| Formula | Case | Method | Remark | Magnitude of the imaginary vibrational wavenumber at the saddle point, slab kept rigid [1/cm] | Q_ads^TS (Bader, net) [e] | ZPVE correction to the forward barrier height [eV] |
|---|---|---|---|---|---|---|
| reaction NbH3Cp2* → NbH2Cp2* + H* on Si-terminated NbSi2(10-12) precovered with 4.9 I per nm² | 2.05 nm² surface supercell | rev-vdW-DF2 | the surface itself rearranges | 354 | -0.56 | -0.04 |